formula & space group & system & theory & remark & result & observed \\
\hline
corundum-type In2O3 & R-3c & (0001) surface, 9.8 Å film & r2SCAN+rVV10 & - & ionization potential 6.69 eV & In2O3 (Ia-3): ionisation energy 8.15 eV \\
WSSe & - & substitutional Cr impurity at the W site in a sheet, 14.3% Cr substitution & LAK & doubtful & electron affinity 3.68 eV & - \\
Ga3Al2AsSb4 & Cm & - & SevenNet-0 (machine-learned potential) & - & shear modulus (Hill average) 18.15 GPa; Young's modulus (Hill average) 48.17 GPa; Poisson's ratio (Hill average) 0.327; Vickers hardness (empirical estimate) 2.740 GPa; longitudinal speed of sound in a polycrystal 3.845 km/s; transverse speed of sound in a polycrystal 1.949 km/s & - \\
permingeatite (Cu3SbSe4) & - & substitutional Si impurity at the Sb site, 1 of 4 replaced & DFT (r2SCAN) & - & substitution energy -1.03 eV & - \\
V2MoO8 & Cm & sheet, 1 layer & rVV10 & - & computed band gap 1.25 eV & - \\
MoSi2-type HfPd2(110) surface & - & t_film = 12.1 Å & DFT (PBEsol) & doubtful: it includes the strain energy of another functional's geometry & surface energy 1.67 J/m2 & - \\
SrCd2P2 & - & (0001)-oriented slab, ~15 Å thick, indexed on the ordered crystal's axes & DFT (PBE) & - & ionization potential 4.19 eV & - \\
InGaNAs & P3m1 & (11-20) surface, 7.5 Å film & PET-OMat-S (machine-learned potential) & - & surface energy 0.43 J/m2 & - \\
In3AlP3Sb & R3m & neutral Al monovacancy, supercell of 32 atoms & DFT (r2SCAN) & - & mean outward shift of the defect site's first shell of neighbours 0.087 Å; largest shift of a host atom 0.376 Å & - \\
cubic SrTiO3 & Pm-3m & neutral Ti vacancy, 40-atom cell & DFT (PBEsol) & - & mean outward shift of the defect site's first shell of neighbours 0.079 Å; largest shift of a host atom 0.125 Å & - \\
MnGe & P213 & (001) surface, 9.2 Å film & RPBE & - & magnetic moment 0.85 μB/atom & - \\
GeSiN2O & P21 & - & DFT-LDA & doubtful: it includes the strain energy of another functional's geometry & formation energy -1.41 eV/atom & - \\
InGaAlAs3 & P3m1 & - & revPBE & - & bulk modulus 53 GPa & - \\
ordered CdS0.75Se0.25 & Pmm2 & - & DFT (PBE) & - & computed widest gap near the Fermi level 0.817 eV; computed gap between filled and empty levels 0.817 eV & - \\
Cd2PI(11-20) surface & R3m & t_film = 6.5 Å & DFT (r2SCAN) & - & ionization potential 5.55 eV & - \\
Hf3ZrS5Se3 & Pm & - & r2SCAN+D3(BJ) & - & volume 23.5 Å³/atom & - \\